- clean Mo(110), surface Mo atom (bonded to 10 Mo, and to Cl of the adsorbate; level with the adsorbate-free surface's top heavy atom; one of 6 alike) beside intact adsorbed MoCl5, surface concentration Γ = 0.89 nm⁻²: r2SCAN on r2SCAN+rVV10 geometries (remark: may be in another magnetic state; at best metastable, as a reacted form is lower) Bader charge of Mo (ground state) 0.10 e, Bader charge of Mo (with the core hole, counting its charge) -0.31 e, range of the initial-state Mo 3d5/2 shifts over the like atoms (highest less lowest) 0.19 eV